Q: What does r²SCAN give for tetragonal MnFe2Rh intermetallic (I-4m2)?
A: The interband ε2 (3 eV) is 19 and the interband ε2 (5 eV) is 7.1.

Q: What does r²SCAN give for orthorhombic C1 N4 Ti5 (Immm)?
A: The interband ε2 (3 eV) is 5.9 and the interband ε2 (5 eV) is 8.8.